Formula	Space group	System	Method	Remark	Result
GaN	-	Mn_Ga–Li_Ga, charge -2, spin 2, about Cs symmetry, nucleus: Ga with 4 N at 1.89 to 1.97 Å, 3.13 Å from the atom with the most spin, mean of 2 alike	DFT-HSE06	-	quadrupole coupling eQVzz/h of ⁶⁹Ga -21.5 MHz; field-gradient asymmetry η 0.22; net spin on the atom (in its Voronoi cell) 0.007 electrons; net s spin on the atom (in its PAW sphere) 0.002 electrons; net p spin on the atom (in its PAW sphere) 0.003 electrons; net d spin on the atom (in its PAW sphere) 0.001 electrons
AlN	-	v_N–Y_Al, charge 0, spin 1/2, about Cs symmetry, nucleus: Y with 4 N at 2.16 to 2.85 Å, part of the defect and with the most spin	r²SCAN on HSE06 geometries	-	net spin on the atom (in its Voronoi cell) 0.243 electrons
the aqueous oxidation of the Si-H bond of Si-H at a corner of a ten-atom cage cut from silicon and capped with H, as on a (111) face (a cluster model of silicon) by H2O2 with HF	-	3 further explicit waters, etchant at 1 mol/L, its parts already together, one-step oxidation	ωB97M-V/SMD//B3LYP-D4	this method missed its lab check	Gibbs energy barrier at 25 °C (largest rise from the reactants or any minimum reached first) 144.7 kJ/mol; log10 of the Eyring rate per bond in s⁻¹ (25 °C, 1 mol/L of preassociated etchant) -12.6
interstitial O atom in the vicinity of the a-HfO2/a-In2O3 interface	-	depth 2.4 Å in a-HfO2 from interface 1, q = +2: 1 Hf and 2 O neighbours, q = -2: 2 Hf and 2 In neighbours	HISS	one site in one model; the defect moves or rebonds away from this site; the same calculation in HSE06 missed its lab check	transition level above valence band of amorphous In2O3 (+1/0) 1.09 eV; transition level above valence band of amorphous In2O3 (0/-2) 1.99 eV
Si(111), with one CH3 on each top Si atom	-	etch step (*Si)3Si(CH3) + HCl(g) → (*Si)3SiCl + CH4(g) (HCl replacing CH3), 1.15 nm² cell	r²SCAN+rVV10	-	Si-Cl distance at the transition state (a bond that the reaction forms) 3.55 Å; C-H distance at the transition state (a bond that the reaction forms) 1.12 Å; Cl-H distance at the transition state (a bond that the reaction breaks) 2.19 Å; Si-C distance at the transition state (a bond that the reaction breaks) 2.67 Å
corundum (Al2O3)	-	Si_Al–C_O, charge 0, spin 1/2, about C1 symmetry, nucleus: Al with 5 O at 1.86 to 2.04 Å and 1 C at 2.00 Å, 2.0 Å from the atom with the most spin	DD-PBE0 on HSE06 geometries	the isotropic part lacks core polarization	isotropic ²⁷Al hyperfine coupling a 32.9 MHz; axial ²⁷Al hyperfine coupling b (A∥ = a + 2b) 5.14 MHz
Si0.5Ge0.5(100)-(2×1), with one H on each dimer atom, after adsorbing 3.3 HCl per nm²	-	1.23 nm² cell	r²SCAN+rVV10	a rebuilt layer, which a real surface needn't reach; one random arrangement of the alloy	mean Cl-Si bond length (added Cl bonded to 1 Si) 2.055 Å
low quartz (SiO2)	-	v_Si–C_Si, charge -3, spin 1/2, about C1 symmetry, nucleus: C with 3 O at 1.20 to 1.35 Å, part of the defect, 8.78 Å from the atom with the most spin	DD-PBE0 on HSE06 geometries	HSE06, which gave the structure, may spread the hole too far	isotropic ¹³C hyperfine coupling a 0.00 MHz; axial ¹³C hyperfine coupling b (A∥ = a + 2b) 0.07 MHz; net spin on the atom (in its Voronoi cell) 0.000 electrons
hydroxylated monoclinic HfO2(-111), with 2.3 terminal OH and 2.3 bridging OH per nm²	-	C atom (in C2H6HfN; bonded to 3 H and N; one of 2 alike) of the adsorbed product of the step O-H* + (O)2Hf(NMe2)2* → (O)3Hf(NMe2)* + HNMe2 (earlier: Hf(NMe2)4 binds at O-H and loses NMe2 as HNMe2, then the grafted group loses NMe2 as HNMe2 to another O-H), coverage 0.76 per nm²	HSE06 ΔSCF on r²SCAN+rVV10 geometries	not checked against measurements; the product may have lower forms	core-level C 1s binding-energy shift (relative to C bonded to 3 H and N in gaseous Hf(NMe2)4, a mean over 8 such atoms) -0.44 eV
Mo at the [1-10]-tilt Σ3 (111) symmetric grain boundary in bcc W	-	substituted for W, areal solute concentration 1.44 atoms/nm²	LAK + Landauer transport	the same calculation in r2SCAN missed its lab check on pure metals' clean boundaries; may not be converged	specific resistance added to the clean boundary's 0.010 fΩ m²; specific resistance 1.68 fΩ m²; mean electron reflection probability 55.3 %; Landauer conductance per area 0.3292 ×10¹⁵ S/m²
a-In-Zn-O (cation ratio In:Zn = 1:3)	-	O atom (bonded to 1 In and 3 Zn; 3.94 Å from the defect) at an O vacancy (charge 0; the missing O was bonded to 2 In and 2 Zn; nearest metals In at 1.5 Å, In at 2.0 Å, Zn at 2.5 Å, Zn at 2.9 Å and Zn at 3.0 Å)	DFT-r2SCAN	not checked against measurements; a learned potential made the glass; includes a lasting rearrangement of the glass; with the core hole its sign may differ	initial-state O 1s binding-energy shift (relative to its element's mean in the defect-free film) -0.05 eV; initial-state O 1s binding-energy shift (relative to the same atom without the defect) -0.03 eV
amorphous 2:1:2 indium-gallium-zinc oxide	-	Zn atom (bonded to 5 O; to 4 O without the defect; 3.03 Å from the defect) at an O vacancy with one H 3.5 Å away (charge -1; as H on metal; the missing O was bonded to 2 In and 1 Zn; the metals nearest to the vacant site are In at 1.6 Å, Zn at 1.7 Å, Zn at 1.8 Å, In at 3.6 Å and Zn at 4.0 Å)	DFT-r2SCAN	not checked against measurements; a learned potential made the glass; metals trap two of the electrons, and in HSE06 such forms are almost never as stable as charge +1; without the cell's charged background, about 0.2 eV higher per unit of positive charge; with the core hole its sign may differ	initial-state Zn 1s binding-energy shift (relative to its element's mean in the defect-free film) -0.05 eV; initial-state Zn 1s binding-energy shift (relative to the same atom without the defect) -0.31 eV
amorphous In-Ga oxide (In:Ga = 3:1)	-	O atom (neighbours Ga at 1.98 Å (which has 4 O), Ga at 2.08 Å (5 O), In at 2.24 Å (5 O), In at 2.29 Å (5 O); 2.19 Å from the defect) at an O vacancy (charge +2; the missing O was bonded to 2 In and 1 Ga; nearest metals In at 2.3 Å, Ga at 2.3 Å, In at 2.4 Å, Ga at 3.2 Å and In at 3.4 Å), 1 eV broadening, energy scale calibrated to ZnO's measured peak	r²SCAN with a full core hole	such values missed their lab check; a learned potential made the glass; includes a lasting rearrangement of the glass	onset of the O K-edge absorption (where the cross-section reaches 0.25 Mb) 531.68 eV; centroid of the O K-edge absorption (over 528 to 548 eV) 538.26 eV; peak energy of the O K-edge absorption (1st of 3 peaks) 533.7 eV; peak energy of the O K-edge absorption (2nd of 3 peaks) 536.3 eV; peak energy of the O K-edge absorption (3rd of 3 peaks) 539.3 eV
β-Ga2O3	C2/m, #12	K_Ga, Ga site with O coordination number 6 and average bond distance 2.00 Å, supercell moment 1 μB for charge -1, 0 μB for charge -2	DFT-HSE06	one charge is never the lowest (negative U); the carrier changes its orbital on the way; such barriers missed their lab check, and real ones can be far lower	classical capture barrier from the configuration-coordinate curves (electron capture at charge -1) 0.29 eV; Marcus capture barrier (electron capture at charge -1) 0.46 eV
F adatom on the Ir(111) surface with an initial O areal density of 5.8 nm⁻²	-	1.03 nm² of surface per periodic cell	r²SCAN+rVV10//rev-vdW-DF2	the same calculation in rev-vdW-DF2 missed its lab check on clean surfaces	adsorption energy (negative if bound) -3.60 eV; change in adsorption energy from the clean surface (positive if weaker) -0.08 eV
pristine (100) face of TiN	-	ordered monolayer of the sulfonic acid C6H6O3S (R-SO3H → RSO3* + ½ H2, R = phenyl), Γ = 3.74 molecules nm⁻², 1/cell	BEEF-vdW on rev-vdW-DF2 geometries	this kind of calculation missed its lab check; such changes were mostly too negative	change in work function on coating 0.59 eV
CoFe	Pm-3m, #221	[111] tensile deformation with full transverse and shear relaxation	RPBE	not checked against measurements; in PBEsol an instability sets in before the peak	engineering tensile strain at the peak stress 27.5 %
free-standing (111) slab of monoclinic (P21/c) Hf0.5Zr0.5O2 with 5 cation layers	-	interleaved Hf and Zr planes, each face modified by 4 replacement(s) of one O with 2 F per 49 Å² cell	r²SCAN+rVV10	not checked against measurements	surface stress along the cell's 7.29 Å edge (positive if tensile) -0.20 N/m; surface stress perpendicular to the cell's 7.29 Å edge (positive if tensile) 1.61 N/m; magnitude of the shear surface stress along the cell's 7.29 Å edge 0.88 N/m
a-In-Zn-O (cation ratio In:Zn = 1:2)	-	In atom (bonded to 5 O at 2.08 to 2.18 Å), pristine, quenched model 6	DFT-r2SCAN	such values missed their lab check, which had only other elements; a learned potential made the glass	quadrupole coupling C_Q of ¹¹⁵In 154 MHz; field-gradient asymmetry η 0.85
reactant complex of the gas-phase abstraction Co(Me-amd)2 + H → Co(CH3NC(CH2)NCH3)(Me-amd) + H2	-	quintet; Me-amd: N,N'-dimethylacetamidinate	PBE0-D3(BJ)//ωB97X-D3(BJ)	not checked against measurements	enthalpy at 298 K relative to the separated reactants -2.4 kJ/mol
In adatom on free-standing monolayer GaSe	-	-	dielectric-dependent range-separated hybrid r²SCAN	-	most stable charge with Fermi level in mid gap 1 e; highest stable charge 1 e; lowest stable charge -1 e
BN	F-43m, #216	Pt_B	DFT-HSE06	a charge may not be stable	lowest stable charge -3 e
transition state in the aqueous cleavage of the Si-F bond of Si(SiH3)3-F (a cluster model of silicon after a halogen's etch) by acid hydrolysis with H3O⁺	-	2 further explicit waters, etchant at 1 mol/L, direct path with no adduct; at this point: Si-O forms, Si-F breaks and H transfer	ωB97M-V/SMD//B3LYP-D4	-	Si-F Wiberg bond order (bond to the leaving group) 0.21; intrinsic atomic orbital charge on the central Si 0.42 e; intrinsic atomic orbital charge on the leaving F -0.57 e; Si-O Wiberg bond order (forming bond) 0.44
gaseous Si(SH)3	-	name: tris(sulfanyl)silicon	G0W0@ωB97X-D3(BJ)//ωB97X-D3(BJ)	not checked against measurements	binding energy of occupied level 13 (counted from the highest, with levels of like energy grouped) 23.6 eV